Simulation summary

According to r2SCAN, La3Zn intermetallic in P4/mmm, tetragonal has an atomic volume of 31.8 Å3/atom.